Simulation summary

Calculations on substitutional P solute on the Ti site at the (0001) deformation fault (I2) in Ti in P63/mmc with RPBE on r²SCAN geometries (remark: not checked against measurements) yield an E_seg at the site nearest the fault plane, negative for binding of -0.344 eV. Calculations on a C atom (in C2H5; bonded to 2 H and C, and to Si of the surface) of reacted AlEt3 (split into C4H10Al (on O) and C2H5 (on Si)) on dehydrated amorphous SiO2 with strained, exposed Si sites and 1.4 free OH/nm² (coverage 0.69 per nm²) with HSE06 ΔSCF on r²SCAN+rVV10 geometries (remark: its lab check passed, but had no case like this; one small patch, and a learned potential made the glass; the surface is metastable, as it has a lower form; other products may be lower) yield a C 1s BE (vs. E_vac of the adsorbate-free surface, one-point calibration to experiment) of 290.34 eV. With r²SCAN+rVV10, we obtain for rhodium cluster (n = 4) on a bare TiN(111) substrate with an titanium-terminated surface (lowest form found, unreacted with the surface) (remark: this method missed its lab check; a larger cell may hold a lower, longer shape; the program warned about an electronic state; the slab's magnetism may be an artefact) an Eb = [n E_adatom/slab − E_cluster/slab − (n − 1) E_slab]/n of 0.21 eV and an energy to remove one atom from the cluster as an isolated adatom of 0.34 eV. Calculations on the transformation of Si(CH3)3(OSiH3) plus HCl into SiCl(CH3)3 plus SiH3(OH) under aqueous conditions (undissociated molecules at 1 mol/L in pure water, no explicit solvent) with r²SCAN-D4/SMD//B3LYP-D4 (remark: checked against only a few measurements) yield a ΔG_rxn at 25 °C of -6.7 kJ mol⁻¹. Calculations on wurtzite Al0.67Sc0.33N with Ca on 8.33% of the cation sites and Hf on 8.33% of the cation sites (stress-free, one quasi-random Al24Sc16Hf4Ca4N48 cell) with r²SCAN+rVV10 yield a crystal volume per cation-sublattice site of 24.64 Å³, a c-to-a ratio of 1.465 and a mean u parameter of 0.4095. Calculations on gaseous Sb(NH2) (name: amidoantimony) with ωB97M-V without VV10//ωB97X-D3(BJ) (remark: not checked against measurements; a ground state's spin is unsure) yield a mean static electronic polarisability of 8.21 Å³. Calculations on a free pair of neutral helium and niobium atoms (lowest electronic state found, spin-unrestricted) with scalar-relativistic r²SCAN yield a mean-square total spin ⟨S²⟩ at a distance of 0.07 Å of 8.75, a mean-square total spin ⟨S²⟩ at a distance of 0.1 Å of 8.75, a mean-square total spin ⟨S²⟩ at a distance of 0.125 Å of 8.75, a mean-square total spin ⟨S²⟩ at a distance of 0.15 Å of 8.75, a mean-square total spin ⟨S²⟩ at a distance of 0.2 Å of 8.75 and a mean-square total spin ⟨S²⟩ at a distance of 0.25 Å of 8.75. With r2SCAN, we obtain for P at the coincidence interface of Ir(111) with Ti-terminated TiN(111) (one solute atom per 1.02 nm², matched at 16:13 surface cells, rotated by 13.9°, TiN strained by 0.8% and 0.8%) (remark: not checked against measurements; an idealized interface, with no sites tried inside the TiN; the conductor would break within itself first) an E_seg^FS, solute from a bulk substitutional site in Ir to the TiN fracture surface (negative = binding) of -3.46 eV. Calculations on the reaction NH3(g) → N(surface) + 3/2 H2(g) on N adsorbed on clean Mo(100), coverage 1.3 nm⁻² (0.79 nm² cell) with r²SCAN+rVV10 (remark: this method missed its lab check; r2SCAN+rVV10's magnetism here may be an artefact) yield a mean ΔE_rxn from zero up to this coverage of -1.49 eV. Calculations on the reaction Sr* + F* + Al(CH3)3(g) → Sr(CH3)* + AlF(CH3)2(g) at a top Sr atom (originally bonded to 7 F) on SrF2 (111) surface (1.29 nm² cell) with rev-vdW-DF2//r²SCAN+rVV10 (remark: not checked against measurements) yield an energy of reaction for ligand uptake of 1.05 eV. Calculations on an O atom (of a hydroxyl; neighbours Ga at 1.89 Å (which has 4 O), Zn at 2.02 Å (4 O); H at 0.966 Å; 0.97 Å from the defect) at an O vacancy holding two H (charge +2; as one H on metal and a hydroxyl; the missing O was bonded to 2 In and 1 Zn; nearest metals In at 2.0 Å, Zn at 2.5 Å, Zn at 2.8 Å, Zn at 3.7 Å and Ga at 4.0 Å) in low-density non-crystalline InGaZnO4 (mass density 4.75 g/cm³) with r2SCAN (remark: not checked against measurements; a learned potential made the glass; includes a lasting rearrangement of the glass; without the cell's charged background, about 0.2 eV higher per unit of positive charge; with the core hole its sign may differ) yield an O 1s BE shift (initial state only) vs. mean O BE of the defect-free film of 1.05 eV and an initial-state O 1s core-level binding energy shift relative to the same atom in the defect-free structure of 0.40 eV. Calculations on the gas-phase reaction BCl2(NHEt) → BCl2(NH2) + C2H4 with PBE0-D3(BJ) (remark: not checked against measurements) yield a ΔH(298 K) of reaction of 89.3 kJ mol⁻¹ and a reaction entropy change at 298 K, 1 bar of 147 J/(mol K). Calculations on AlPtY in Pnma (r2SCAN structure, axes b < a < c) with r²SCAN with spin–orbit coupling + Boltzmann transport with a constant relaxation time (remark: the same calculation in r2SCAN missed its lab check on Hall coefficients for a constant mean free path; the mean Hall coefficient's sign depends on the scattering that is assumed) yield an initial slope dρ_H/dB of the ordinary Hall resistivity for B ∥ a at 295 K (negative if electron-like) of 4.38 ×10⁻¹⁰ m³/C, an ordinary low-field Hall coefficient RH for B ∥ b at 295 K (negative for electrons) of -0.515 ×10⁻¹⁰ m³/C, a low-field ordinary Hall coefficient RH at 295 K for B ∥ c of 4.55 ×10⁻¹⁰ m³/C and a low-field ordinary Hall constant at 295 K, averaged over field directions (positive if hole-like) of 2.80 ×10⁻¹⁰ m³/C. With r2SCAN, we obtain for Na on Zr's site in ZrN in Fm-3m (remark: not checked against measurements) a dissolution energy of Na with elemental bulk Na and Zr as reference states of 1.85 eV. With harmonic transition-state theory on RPBE//rev-vdW-DF2, we obtain for SiFI3(a) → SiI3(a) + F(a) on the Si-terminated (111) face of NiSi2 (remark: the path may rise further; only an estimate, as no saddle converged) a log₁₀(k_−1/s⁻¹), reverse step, per site with θ = 1 for each reacting adsorbate, T = 300 °C of -0.2 and a log10 of the probability of reaction per surface impingement from the gas at 300 °C of -12.1. With HSE06 on r²SCAN geometries, we obtain for a Ga atom (neighbours O at 1.80, 1.85 and 1.89 Å; nearest metal Ga at 2.59 Å; 1.95 Å from the defect) with the most spin in its sphere at an O vacancy holding one H (charge 0; as H on metal; the missing O was bonded to 3 Ga; nearest metals Ga at 1.9 Å, Ga at 1.9 Å, Ga at 2.0 Å, Ga at 3.6 Å and Zn at 3.7 Å) in amorphous Ga-Zn-O with Ga:Zn = 5:1 (remark: not checked against measurements; a learned potential made the glass; this method's Ga and In couplings were 30 to 70% too small in two measured radicals; the isotropic part lacks core polarization; this form is never the stable one in HSE06) an A_iso(⁶⁹Ga) of 1260 MHz, a ⁶⁹Ga principal HFCC (smallest in magnitude) of 1201 MHz, a principal value of A(⁶⁹Ga) with the second-largest magnitude of 1204 MHz and a gallium-69 principal hyperfine parameter A of largest magnitude of 1374 MHz.